Simulation summary

When P4mm BaTiO3(100), distorted by relaxation, on Pnma SrRuO3(010) is calculated with r2SCAN+rVV10 (remark: this method missed its lab check), the high-frequency relative permittivity ε∞ of the film's bulk crystal along the interface normal is 5.81.
We ran r2SCAN+rVV10 on Pm-3m SrTiO3(110), distorted by relaxation, on P42/mnm RuO2(100) (remark: this method missed its lab check) and found that its high-frequency relative permittivity ε∞ of the film's bulk crystal along the interface normal is 5.65.